| Formula | Space group | Theory | Remark | Relative energy vs. I4/mmm ordering [meV per atom] |
|---|---|---|---|---|
| Co2 Ni1 Si6 | Cmcm, No. 63 | PET-OMAD-S (machine-learned potential) | - | -3.752 |
| Hf2ZrC3 | Cmmm | LDA | doubtful: it includes the strain energy of another functional's geometry | 0.184 |
| Pb3 S2 Te1 | Cmcm, No. 63 | RPBE | doubtful: it includes the strain energy of another functional's geometry | -3.329 |
| N3 Nb1 Zr2 | Cmcm, No. 63 | GGA-PBE | doubtful | 3.175 |
| Pb3STe2 | Cmmm | PW91 | doubtful: it includes the strain energy of another functional's geometry | 14.84 |
| Sc3AlN4 | Pmmm | HSE | doubtful: it includes the strain energy of another functional's geometry | -16.60 |
| Pb4S3Se | Pmmm | optB86b-vdW | doubtful: it includes the strain energy of another functional's geometry | -1.354 |
| CoNi2Si6 | Cmcm | LDA | - | -2.697 |
| Cd2 F6 Sn1 | Cmcm, No. 63 | GGA-PBEsol | doubtful: it includes the strain energy of another functional's geometry | -3.091 |
| Hf1 N4 Ti1 Zr2 | F222, No. 22 | PET-MAD-S 1.6 (machine-learned potential) | - | -3.033 |
| Ag1 Zr2 | Cmmm, No. 65 | PET-OMAD-S (machine-learned potential) | - | 108.0 |
| Ni2 Pt1 | Cmcm, No. 63 | r²SCAN | doubtful: it includes the strain energy of another functional's geometry | -38.73 |